gaseous Ru(CO)⁺ (quartet, cation of: carbonylruthenium) was studied in ωB97M-V//ωB97X-D3(BJ) (remark: the doublet is spin-contaminated, so the true gap may differ much), where its electronic energy of the doublet relative to the quartet equals 0.39 eV. Within r2SCAN with semicore states, a Ga atom (bonded to 4 O at 1.79 to 1.93 Å) in reduced-density amorphous InGaZnO₄ (ρ = 5.53 g cm⁻³) (sample 5, generated by quenching, no defect introduced) (remark: such values missed their lab check; a learned potential made the glass) is found to have a quadrupole coupling C_Q of ⁷¹Ga of 27.6 MHz. Within PBE0-D3(BJ)//ωB97X-D3(BJ), the MoBr₄⁺ + Br + 2e⁻ channel in electron ionization of gaseous MoBr₅ (remark: not checked against measurements) is found to have a thermochemical threshold energy at 0 K of 9.67 eV. The etch step (*Si)Si(OH)3 + H2O(g) + H2O(g) → *SiH + H2O(g) + Si(OH)4(g) (H2O breaking the last Si-Si back bond, with a second H2O as the proton's relay; once the site has reacted with 2 H2O) on hydrogen-passivated Si₀.₅Ge₀.₅(100)-2×1 surface with a single H bonded to every dimer atom (Si center with initial d(Si–O) = 1.63, 1.64, 1.65 Å and d(Si–Si) = 2.36 Å, breaking the 2.36 Å bond, cell area 1.22 nm²) was studied in HSE06-D3(BJ)//r2SCAN+rVV10 (remark: r2SCAN+rVV10 missed its lab check on barriers; one random arrangement of the alloy), where its activation barrier (from the adsorbed state) equals 1.06 eV and its transition-state energy (relative to the separated reactants) equals 0.11 eV. perovskite SrTiO₃ with 2 Nb substituting for Ti and 1 Sr vacancy per 8 formula units (energetically preferred among sampled configurations, mechanically free, P2 structure) was studied in r2SCAN+rVV10 (remark: not checked against measurements), where its largest displacement of O from its ideal site equals 0.34 Å. Within HSE06 ΔSCF on r2SCAN+rVV10 geometries, an O atom (in C2H4O2; bonded to H and C; donating an H bond to O) of reacted acetic acid (turned into C3H7O2 (with CH3 from the slab, on Si)) on amorphous SiO2 with 2.1 OSiMe3 and 2.1 OH per nm² (coverage 0.69 per nm²) (remark: its lab check passed, but had no case like this; one small patch, and a learned potential made the glass; the surface is metastable, as it has a lower form; other products may be lower) is found to have a core-level O 1s binding energy (from the vacuum level of the adsorbate-free surface, calibrated to one measured line) of 537.26 eV and a core-level O 1s binding-energy shift (relative to the substrate's own line) of -0.28 eV. a substrate-free HfO₂ film 4 cation layers thick, cut parallel to the (100) plane of the monoclinic P21/c crystal (uncovered surfaces) was studied in one-shot HSE06 on r2SCAN+rVV10 orbitals and geometries (remark: this method missed its lab check; the k-mesh can miss a band edge), where its ionisation energy (from the bulk band edge, mean of both faces) equals 8.68 eV. Within HSE06 on r2SCAN geometries, an O atom (bonded to 1 Ga and 2 Zn at 1.85 to 1.94 Å) in amorphous gallium zinc oxide with an atomic Ga:Zn ratio of 1:1 (sample 1, generated by quenching, no defect introduced) (remark: such values missed their lab check; a learned potential made the glass) is found to have a quadrupole coupling C_Q of ¹⁷O of -4.37 MHz. a-In-Ga-Zn-O (In:Ga:Zn = 1:3:6) containing an O_i defect (at a site where it rests at charge 0 as a peroxide ion, with O bonded to Ga at 1.92 Å, Zn at 2.02 Å, and O bonded to Zn at 2.05 Å, Zn at 2.06 Å, In at 2.65 Å, Fermi level at the conduction band minimum, against ½O2) was studied in HISS (remark: a learned potential made the glass; not checked against measurements, and a related check on crystals missed; one site in one model), where its formation energy (charge 0) equals 1.15 eV and its formation energy (charge -2) equals -2.12 eV. Within HSE06 ΔSCF on r2SCAN+rVV10 geometries, a C atom (in C13H17HfO; bonded to 3 H and C; C-C 1.49 Å) of the adsorbed product of the step O-H* + Hf(MeCp)2Me(OMe) → O-Hf(MeCp)2(OMe)* + CH4 on hydroxylated α-Al2O3(0001), with 15.3 bridging OH per nm² (coverage 0.73 per nm²) (remark: its lab check passed, but had no case like this; the product may have lower forms) is found to have a core-level C 1s binding energy (from the vacuum level of the adsorbate-free surface, calibrated to one measured line) of 288.53 eV. A Si antisite on the Zr site (Si_Zr) in ZrSi₂ [Cmcm, No. 63] was studied in RPBE + dilute-defect thermodynamics (remark: not checked against measurements), where its effective (Arrhenius) formation energy at 300 °C (stoichiometric crystal) equals 1.61 eV, its effective (Arrhenius) formation energy at 300 °C (0.2 at.% excess Si) equals 0.07 eV and its effective (Arrhenius) formation energy at 300 °C (0.2 at.% excess Zr) equals 4.67 eV. gaseous Co(MeCp)⁻ (quartet, anion of: (methylcyclopentadienyl)cobalt) was studied in r2SCAN-D4//ωB97X-D3(BJ) (remark: the doublet is spin-contaminated, so the true gap may differ much), where its electronic energy of the doublet relative to the quartet equals 0.35 eV. Within PBE0-D3(BJ), the gas-phase reaction BH2(OtBu) → BH(OtBu) + H is found to have a B-H distance to the leaving ligand in the reactant of 1.201 Å, a total Wiberg-Mayer bond order to the leaving ligand of 0.96, a relaxed force constant of the bond that breaks of 358 N/m, a Bader charge on the leaving ligand in the reactant of -0.64 e and an electronic dissociation energy to unrelaxed fragments of 437 kJ/mol. aqueous-phase scission of the germanium–oxygen bond in Ge(OH)₃-OGeH₃ (a molecular model for GeO₂) by HCl (microsolvated by 3 additional H2O, c(preassociated etchant) = 1 mol/L, associative path) was studied in r2SCAN-D4/SMD//B3LYP-D4 (remark: this method missed its lab check), where its Gibbs energy of the reactant complex relative to the separated reactants (25 °C) equals 6.8 kJ/mol, its Gibbs energy of the first transition state relative to the separated reactants (Ge-Cl forms and H transfer, 25 °C) equals 7.6 kJ/mol, its Gibbs energy of the intermediate relative to the separated reactants (adduct, 25 °C) equals 12.2 kJ/mol, its Gibbs energy of the second transition state relative to the separated reactants (Ge-O breaks, 25 °C) equals 31.5 kJ/mol and its Gibbs energy of the product complex relative to the separated reactants (25 °C) equals 19.8 kJ/mol. Within r2SCAN+rVV10, Al_Zr at the 180° domain wall on (010) in polar orthorhombic ZrO₂ (space group Pca2_1) (DW type: locally Pbca with tetragonal pattern inverted and no polar-layer offset, charge: -1, defect position in nonpolar parent cell: (0, 0, 0), DW area per defect: 54 Å², DW motion: O through the cation plane) (remark: not checked against measurements) is found to have a barrier for the same area of wall without the defect of 0.656 eV. Within r2SCAN-D4//ωB97X-D3(BJ), the gas-phase dissociative ionization e⁻ + MoCl4(NEtMe) → MoCl3(NEtMe)⁺ + Cl + 2 e⁻ (remark: not checked against measurements) is found to have a thermochemical threshold energy at 0 K of 9.74 eV. The reaction Cl* + H* → HCl(g) (recombinative desorption) at the two atoms of one dimer (Si-Cl and Si-H) on otherwise clean Si(001)-2×1 with one Ga atom substituted at the nearest equivalent top-layer site that is not bonded to the site (2.36 nm² surface cell) was studied in rev-vdW-DF2//r2SCAN+rVV10 (remark: r2SCAN+rVV10 missed its lab check on barriers; a lower path may exist; no saddle was found), where its activation barrier equals 2.67 eV. Within LAK on r2SCAN geometries, an In atom (neighbours O at 2.08, 2.11, 2.13, 2.15 and 2.19 Å; nearest metal Ga at 3.14 Å; 5.27 Å from the defect) at an O vacancy (charge +1; the missing O was bonded to 2 Ga and 1 Zn; nearest metals Zn at 1.8 Å, Ga at 1.9 Å, Ga at 2.3 Å, Ga at 2.9 Å and Ga at 3.6 Å) in amorphous In-Ga-Zn oxide (In:Ga:Zn = 1:2:1) (remark: a learned potential made the glass; this form is never the stable one in HSE06) is found to have a net s spin on the atom (in its PAW sphere) of 0.005 electrons, a net p spin on the atom (in its PAW sphere) of 0.005 electrons and a net d spin on the atom (in its PAW sphere) of 0.002 electrons. Within hybrid DFT (HSE06), a-In-Ga-Zn-O (In:Ga:Zn = 2:2:1) containing an H_i defect (mean over 3 sites with 1 Ga + 1 Zn around the site, Fermi level at the conduction band minimum, against ½H2) (remark: a learned potential made the glass; not checked against measurements) is found to have a formation energy (charge -1, counting only the hydride at -1) of 1.37 eV. Within r2SCAN-D4//ωB97X-D3(BJ), gaseous pyrazine (remark: this method's mean absolute error is over its lab check's limit) is found to have a vertical ionization energy of 9.18 eV. Within DFT (r2SCAN), S on N's site in Si2ON2 [Cmc21] is found to have a Bader charge of the S atom (defect charge +1) of -1.54 e, a Bader charge of the S atom (defect charge -1) of -1.43 e, a Bader charge of the S atom (defect charge -2) of -1.32 e and a Bader charge of the S atom (defect charge -3) of -1.33 e. Within DD-PBE0 on r2SCAN+rVV10 geometries, anatase TiO₂:Sc,W (2 Sc and 1 W at Ti sites, 8-formula-unit cell) (minimum-energy configuration among those examined, no residual stress, sp. gr. Cm) (remark: not checked against measurements) is found to have a computed band gap of 3.69 eV. the gas-phase dissociative ionization e⁻ + GeCl2(NMe2) → GeCl2⁺ + NMe2 + 2 e⁻ was studied in B2GP-PLYP-D3(BJ)//ωB97X-D3(BJ) (remark: not checked against measurements), where its thermochemical threshold energy at 0 K equals 11.40 eV. Within rev-vdW-DF2, atomic N on the Si-terminated C54-TiSi2(111) surface (axes a < b < c, 1.5 N atoms/nm², most stable site) (remark: the clean surface is partly reconstructed) is found to have a vibrational frequency of N in the fixed host (lowest of three modes) of 318 cm⁻¹, a vibrational frequency of N in the fixed host (middle of three modes) of 407 cm⁻¹ and a vibrational frequency of N in the fixed host (highest of three modes) of 767 cm⁻¹. a (001) superlattice of rutile TiO2 and HfO2 (7 and 1 cation planes in turn, stress-free, space group Pmna, the ideal rutile cell's axes a ≤ b, single domain at 0 K and fixed strain) was studied in DFT-PBEsol (remark: the same calculation in r2SCAN+rVV10 missed its lab check; undoped rutile TiO2 comes out much too soft), where its permittivity between fields of ±1 MV/cm (normal to the layers) equals 249, its polarization induced by 1 MV/cm (normal to the layers) equals 21.97 μC/cm² and its energy density stored at 1 MV/cm (normal to the layers) equals 9.63 J/cm³. An O atom (in C2H6GaO; bonded to H and Ga, and to Zn of the surface) of the adsorbed product of the step O-GaEt2* + H2O → O-GaEt(OH)* + C2H6 (earlier: GaEt3 binds at O-H and loses Et as C2H6) on (0001)-oriented wurtzite-phase ZnO, surface-hydroxylated to 5.6 bridging OH groups/nm² (at a coverage of 0.92/nm²) was studied in HSE06 ΔSCF on r2SCAN+rVV10 geometries (remark: not checked against measurements; the slab has an unscreened polarization field; the product may have lower forms), where its core-level O 1s binding-energy shift (relative to O bonded to 2 H in gaseous H2O) equals -4.96 eV. The reaction Si-O + HBr → Si-Br + H-O of one molecule with one Si-O bond in phosphorus-doped oxide (PSG) with 1 P per 8 Si (Si₃₂P₄O₇₄ cell) (min. found across such bonds) was studied in r2SCAN on r2SCAN+rVV10 geometries (remark: the same calculation in r2SCAN+rVV10 missed its lab check on reaction energies; the glass is a bond-switching model), where its reaction energy (from the free gas and the empty glass, negative if favourable) equals 0.13 eV. NiP [Pbca, No. 61] (at the r2SCAN equilibrium geometry, lattice constants ordered a < c < b) was studied in hybrid DFT (HSE06), where its ballistic conductance per area (across the (001) plane) equals 0.203 ×10¹⁵ S/m², its ballistic conductance per area (across the (100) plane) equals 0.227 ×10¹⁵ S/m², its ballistic conductance per area (across the (010) plane) equals 0.256 ×10¹⁵ S/m², its ballistic conductance per area (across the (110) plane) equals 0.237 ×10¹⁵ S/m², its ballistic conductance per area (across the (101) plane) equals 0.220 ×10¹⁵ S/m² and its ballistic conductance per area (across the (011) plane) equals 0.229 ×10¹⁵ S/m². Within ωB97M-V//PBE0-D3(BJ), the gas-phase reaction Zr(NMe2)3(StBu) → Zr(NMe2)3(SH) + Me2C=CH2 (remark: not checked against measurements) is found to have a reaction enthalpy at 298 K of 63.7 kJ/mol, a Gibbs energy of reaction at 298 K and 1 bar of 4 kJ/mol, a Gibbs energy of reaction at 500 K and 1 bar of -37 kJ/mol and a Gibbs energy of reaction at 700 K and 1 bar of -79 kJ/mol. An O atom (of a hydroxyl; neighbours In at 2.07 Å (which has 4 O), In at 2.18 Å (5 O); H at 0.981 Å; 0.98 Å from the defect) at interstitial H (charge +1; as a hydroxyl; nearest metals In at 2.6 Å, In at 2.7 Å, Ga at 2.8 Å, In at 2.8 Å and Ga at 2.9 Å) in amorphous indium gallium oxide with an atomic In:Ga ratio of 1:1 was studied in LAK on r2SCAN geometries (remark: such values missed their lab check; a learned potential made the glass; the sign means little, as η is near 1), where its quadrupole coupling C_Q of ¹⁷O equals -5.43 MHz and its field-gradient asymmetry η equals 0.93. Within rev-vdW-DF2, monolayer PtSe₂ on monolayer SnS₂ (parallel, AbC BcA stacking) (site letters run upward, cations lowercase and anions uppercase, layers constrained to equal in-plane lattice constants) (remark: not checked against measurements) is found to have an electrostatic potential step (vacuum above minus below) of 83.4 mV, an interlayer shear mode of rigid layers of 18.4 cm-1 and an interlayer breathing mode of rigid layers of 31.3 cm-1. Within hybrid DFT (HSE06), interstitial O in amorphous In-Ga oxide (In:Ga = 2:1) (at a site where it rests at charge 0 as a peroxide ion, with O bonded to Ga at 1.96 Å, Ga at 2.23 Å, and O bonded to Ga at 1.96 Å, In at 2.28 Å) (remark: a learned potential made the glass; not checked against measurements, and a related check on crystals missed; one site in one model) is found to have a transition level above valence band (0/-2) of 1.70 eV.